tetragonal U2Sb2BiAs [No. 115] was studied in PET-OMat-S (machine-learned potential), where its E_mix (ref. USbBi and USbAs, both P4/nmm) equals 10.94 meV per atom.